formula  case  theory  remark  infrared intensity (per cell, summed over both in-plane directions) [km/mol]
otherwise hydrogen-terminated Si(110) surface  band of the Sb-H stretch of SbH2 bonded to Si (2 modes per cell) at the reacting site after the step SbH3(g) → SbH2* + H* (at two bonded surface atoms (bare Si and bare Si)), A_cell = 1.3 nm²  PBEsol  not checked against measurements; the product may have lower forms; rough, from few k-points  440